| compound | system | functional | remark | result |
|---|---|---|---|---|
| amorphous SiO2 with 4.1 OH per nm² | reaction [C2F3O2]* + Mo(CO)6 → [C2F3O2]Mo(CO)5* + CO at a full inhibitor layer of CF3COOH (bound by CF3COOH + OH* → C2O2F3* + H2O; 3.4 per nm²), 1.45 nm² cell | r2SCAN+rVV10 | not checked against measurements; one patch of a glass that a learned potential made; the slab has a lower form | reaction energy from the separated reactants to the adsorbed products 0.47 eV; reaction energy from the separated reactants to the separated products 0.62 eV |
| amorphous HfO2 with 6.7 OH per nm² | pyrrole adsorbed, 1.19 nm² cell, gas at 10 Pa | transition-state theory on rev-vdW-DF2//r2SCAN+rVV10 | not checked against measurements; one patch of a glass that a learned potential made | lg θ$_{eq}$ for molecular adsorption at 250 °C, with no reactions considered -6.5 |